r²SCAN predicts that ErNiAl4 (#63) has a spin polarization of the current (negative for minority spin) of 0.00 %, a minimum directional plasma frequency of 2.85 eV, a max. eigenvalue of the ω_p tensor of 5.28 eV, a product of bulk resistivity and electron mean free path of 16.5 10⁻¹⁶ Ω m², a ρ × λ (best axis) of 12.1 10⁻¹⁶ Ω m² and a worst-axis ρλ product of 34.7 10⁻¹⁶ Ω m². r²SCAN predicts that TmMn4Al8 (#139) has a spin polarization of the current (negative for minority spin) of 0.00 %, a minimum directional plasma frequency of 2.31 eV, a max. eigenvalue of the ω_p tensor of 3.14 eV, a product of bulk resistivity and electron mean free path of 28.3 10⁻¹⁶ Ω m², a ρ × λ (best axis) of 19.3 10⁻¹⁶ Ω m² and a worst-axis ρλ product of 36.9 10⁻¹⁶ Ω m². r²SCAN gives TaNi3Pt4 (#139) a spin polarization of the current (negative for minority spin) of 0.00 %, a minimum directional plasma frequency of 2.28 eV, a max. eigenvalue of the ω_p tensor of 3.09 eV, a product of bulk resistivity and electron mean free path of 17.9 10⁻¹⁶ Ω m², a ρ × λ (best axis) of 15.5 10⁻¹⁶ Ω m² and a worst-axis ρλ product of 26.2 10⁻¹⁶ Ω m². r²SCAN predicts that La3Co2Al3 (#63) has a spin polarization of the current (negative for minority spin) of 79 %, a minimum directional plasma frequency of 1.83 eV, a max. eigenvalue of the ω_p tensor of 2.39 eV, a product of bulk resistivity and electron mean free path of 33.7 10⁻¹⁶ Ω m², a ρ × λ (best axis) of 26.8 10⁻¹⁶ Ω m² and a worst-axis ρλ product of 43.1 10⁻¹⁶ Ω m². r²SCAN predicts that HfCuSi (I4/mmm) has a spin polarization of the current (negative for minority spin) of 0.00 %, a minimum directional plasma frequency of 4.18 eV, a max. eigenvalue of the ω_p tensor of 4.52 eV, a product of bulk resistivity and electron mean free path of 16.5 10⁻¹⁶ Ω m², a ρ × λ (best axis) of 15.7 10⁻¹⁶ Ω m² and a worst-axis ρλ product of 18.5 10⁻¹⁶ Ω m². r²SCAN gives MgCu6Al6 (#71) a spin polarization of the current (negative for minority spin) of 0.00 %, a minimum directional plasma frequency of 4.96 eV, a max. eigenvalue of the ω_p tensor of 5.67 eV, a product of bulk resistivity and electron mean free path of 13.6 10⁻¹⁶ Ω m², a ρ × λ (best axis) of 12.3 10⁻¹⁶ Ω m² and a worst-axis ρλ product of 14.8 10⁻¹⁶ Ω m². r²SCAN gives LaMgAl4 (#216) a spin polarization of the current (negative for minority spin) of 0.00 %, a minimum directional plasma frequency of 3.88 eV, a max. eigenvalue of the ω_p tensor of 3.88 eV, a product of bulk resistivity and electron mean free path of 13.1 10⁻¹⁶ Ω m², a ρ × λ (best axis) of 13.1 10⁻¹⁶ Ω m² and a worst-axis ρλ product of 13.1 10⁻¹⁶ Ω m². r²SCAN predicts that ErCoSn (#62) has a spin polarization of the current (negative for minority spin) of 0.00 %, a minimum directional plasma frequency of 1.42 eV, a max. eigenvalue of the ω_p tensor of 1.60 eV, a product of bulk resistivity and electron mean free path of 43.5 10⁻¹⁶ Ω m², a ρ × λ (best axis) of 42.5 10⁻¹⁶ Ω m² and a worst-axis ρλ product of 45.4 10⁻¹⁶ Ω m². r²SCAN predicts that Fe2Co2Al7 (I4/mmm) has a spin polarization of the current (negative for minority spin) of 0.00 %, a minimum directional plasma frequency of 0.53 eV, a max. eigenvalue of the ω_p tensor of 2.57 eV, a product of bulk resistivity and electron mean free path of 41.3 10⁻¹⁶ Ω m², a ρ × λ (best axis) of 28.7 10⁻¹⁶ Ω m² and a worst-axis ρλ product of 357.2 10⁻¹⁶ Ω m². r²SCAN predicts that Ti4Rh3 (#148) has a spin polarization of the current (negative for minority spin) of 0.00 %, a minimum directional plasma frequency of 2.61 eV, a max. eigenvalue of the ω_p tensor of 3.36 eV, a product of bulk resistivity and electron mean free path of 15.2 10⁻¹⁶ Ω m², a ρ × λ (best axis) of 11.8 10⁻¹⁶ Ω m² and a worst-axis ρλ product of 17.9 10⁻¹⁶ Ω m². r²SCAN predicts that MnP-type RhSb has a spin polarization of the current (negative for minority spin) of 0.00 %, a minimum directional plasma frequency of 3.35 eV, a max. eigenvalue of the ω_p tensor of 3.84 eV, a product of bulk resistivity and electron mean free path of 21.2 10⁻¹⁶ Ω m², a ρ × λ (best axis) of 19.0 10⁻¹⁶ Ω m² and a worst-axis ρλ product of 22.8 10⁻¹⁶ Ω m². r²SCAN gives Lu2CoAl3 (P63/mmc) a spin polarization of the current (negative for minority spin) of 0.00 %, a minimum directional plasma frequency of 2.36 eV, a max. eigenvalue of the ω_p tensor of 2.43 eV, a product of bulk resistivity and electron mean free path of 28.3 10⁻¹⁶ Ω m², a ρ × λ (best axis) of 27.7 10⁻¹⁶ Ω m² and a worst-axis ρλ product of 29.4 10⁻¹⁶ Ω m². r²SCAN predicts that Ir4Al3Si (#139) has a spin polarization of the current (negative for minority spin) of 0.00 %, a minimum directional plasma frequency of 5.25 eV, a max. eigenvalue of the ω_p tensor of 8.34 eV, a product of bulk resistivity and electron mean free path of 12.8 10⁻¹⁶ Ω m², a ρ × λ (best axis) of 7.3 10⁻¹⁶ Ω m² and a worst-axis ρλ product of 20.4 10⁻¹⁶ Ω m². r²SCAN gives UCu5Al7 (Imm2) a spin polarization of the current (negative for minority spin) of 0.00 %, a minimum directional plasma frequency of 2.88 eV, a max. eigenvalue of the ω_p tensor of 3.82 eV, a product of bulk resistivity and electron mean free path of 21.4 10⁻¹⁶ Ω m², a ρ × λ (best axis) of 16.4 10⁻¹⁶ Ω m² and a worst-axis ρλ product of 27.9 10⁻¹⁶ Ω m². r²SCAN gives ErPt2Cu (P4/mmm) a spin polarization of the current (negative for minority spin) of 0.00 %, a minimum directional plasma frequency of 3.66 eV, a max. eigenvalue of the ω_p tensor of 4.10 eV, a product of bulk resistivity and electron mean free path of 28.9 10⁻¹⁶ Ω m², a ρ × λ (best axis) of 24.3 10⁻¹⁶ Ω m² and a worst-axis ρλ product of 31.9 10⁻¹⁶ Ω m². r²SCAN predicts that ZrAl2 (#65) has a spin polarization of the current (negative for minority spin) of 0.00 %, a minimum directional plasma frequency of 3.19 eV, a max. eigenvalue of the ω_p tensor of 4.22 eV, a product of bulk resistivity and electron mean free path of 21.9 10⁻¹⁶ Ω m², a ρ × λ (best axis) of 16.4 10⁻¹⁶ Ω m² and a worst-axis ρλ product of 28.9 10⁻¹⁶ Ω m².